the gas-phase reaction BMe2(NHMe) → BHMe2 + HN=CH2 | transition-state theory on ωB97M(2)//PBE0-D3(BJ) (remark: not checked against measurements) | log10 k∞ (s⁻¹) at 200 °C -15.9 | log10 k∞ (s⁻¹) at 300 °C -10.8 | log10 k∞ (s⁻¹) at 400 °C -7.2
EtCpH adsorbed on Al/Ir-terminated IrAl(110), EtCpH: 1-ethylcyclopentadiene | optB88-vdW//rev-vdW-DF2 (remark: the same calculation in rev-vdW-DF2 missed its lab check) | adsorption energy, with more negative values meaning stronger binding -1.90 eV | ΔEf [CH4(g)/H2(g) reference] 5.18 eV
C-doped InP (F-43m, 6.1×10²⁰ cm⁻³, 3.12% of P sites substituted), regular array of uncharged dopant atoms, r2SCAN+rVV10-optimized cell of the undoped host, spin-orbit effects omitted | TASK on r2SCAN geometries (remark: not checked against measurements) | rigid-band Fermi energy measured downward from the valence band edge of the dopant-free host at matched hole density 0.183 eV | N(EF) of the undoped host with rigid bands at the same hole concentration 5.1e+21 per eV per cm³
W (space group Im-3m) | PBEsol on rescaled r2SCAN geometries (remark: not checked against measurements) | area-normalised bulk conductance in the ballistic limit ([111] direction, 300 K) 0.953 ×10¹⁵ S/m²
O vacancy near the interface of a-Al2O3 on In2O3(001) in the bixbyite (Ia-3) structure, 0.0 Å into the bixbyite In2O3 from interface 1, total charge 0, reaction: the O vacancy + H2 → 2 H on its cations | r²SCAN (remark: one path at one site in one model; only H's modes are counted; not checked against measurements) | ZPE(TS) − ZPE(initial state), H isotope -0.085 eV | zero-point energy correction to the forward activation energy, with deuterium -0.060 eV | ZPVE correction to the reverse reaction barrier with H -0.089 eV | zero-point energy correction to the reverse barrier for deuterium -0.063 eV | zero-point vibrational energy (ZPVE) correction to the energy of reaction, with H 0.004 eV | ZPE(final state) − ZPE(initial state), D isotope 0.003 eV
a shorted capacitor of tetragonal (P4mm) BaTiO3 (001) between Pd(001) electrodes, 16 cation planes thick, ending in TiO2 below and BaO above, fcc Pd strained to fit the film, abrupt single-domain model, polarized toward the top interface, reached by spontaneous reversal from the opposite polarity, planes counted from the interface that the polarization points away from | r2SCAN+rVV10 (remark: not checked against measurements) | out-of-plane polar cation–anion displacement in cation layer 1 0.11 Å | out-of-plane polar cation–anion displacement in cation layer 2 0.12 Å | out-of-plane polar cation–anion displacement in cation layer 3 0.15 Å | out-of-plane polar cation–anion displacement in cation layer 4 0.13 Å | out-of-plane polar cation–anion displacement in cation layer 5 0.15 Å | out-of-plane polar cation–anion displacement in cation layer 6 0.13 Å
hydroxylated (-111) surface of monoclinic HfO2 with 2.3 terminal and 2.3 bridging OH groups per nm², Hf atom (bonded to 4 N, and to 2 O of the surface) of intact adsorbed Hf(NMe2)4, adsorbed at a surface density of 0.76 × 10¹⁴ per cm² | HSE06 ΔSCF on r2SCAN+rVV10 geometries (remark: not checked against measurements; at best metastable, as a reacted form is lower; less sure for a transition metal in a compound) | Hf 4f7/2 BE shift vs. Hf coordinated by 4 N in a free TDMAH molecule 0.76 eV
a-HfO2 on a-InGaZnO4, Hf atom (bonded to 7 O at 2.08 to 2.30 Å; 0.1 Å into the amorphous HfO2 from the interface) in a stack | HSE06 ΔSCF (remark: atoms' shifts narrowly missed their lab check; one small model of the interface; the frozen core made Hf's shifts 21% too large in test molecules) | ΔBE(Hf 4f) vs. the amorphous HfO2 interior mean 0.03 eV
H3PO4-induced splitting of SiF3-OSi(OH)2F (SiO2 model cluster) at its Si–O bond under aqueous conditions, 3 added explicit waters, c(etchant) = 1 mol/L, along the associative path | LC-ωPBE-D3(BJ)/SMD//B3LYP-D4 (remark: this method missed its lab check; in ωB97M-V/SMD it lies below a neighboring minimum, so is no barrier from that side) | Gibbs free energy of TS3 (H transfer) relative to the separated reactants at 25 °C 21.8 kJ/mol
Al (space group Fm-3m), jump of one solute Hf atom into a neighboring Al vacancy, 2.83 Å jump with fractional vector 0, 0.5, 0.5 | GGA-PBEsol (remark: not checked against measurements) | migration energy Em 1.10 eV
the gas-phase dissociative ionization e⁻ + InH2(PH3) → InH2 + PH3⁺ + 2 e⁻ | CCSD(T)//ωB97X-D3(BJ) (remark: not checked against measurements) | thermodynamic threshold (T = 0 K) 10.13 eV
nonpolar o-phase (Pbcn) Hf0.5Zr0.5O2 (010) film with 6 layers of metal ions and vacuum on both sides, Miller indices referred to a 4.9 × 5.7 × 5.2 Å cell, alternating Hf and Zr planes, clean surface | r2SCAN+rVV10 (remark: not checked against measurements) | d_1,2 (cation layers numbered from the higher-E_vac surface) 2.794 Å | d_2,3 (cation layers numbered from the higher-E_vac surface) 2.833 Å | d_3,4 (cation layers numbered from the higher-E_vac surface) 2.834 Å | d_4,5 (cation layers numbered from the higher-E_vac surface) 2.826 Å | d_5,6 (cation layers numbered from the higher-E_vac surface) 2.771 Å